NaAl$_{2}$Br$_{8}$ (space group C2/m); DFT-HSE06; calculated E$_{g}$ (one spin channel): 5.43 eV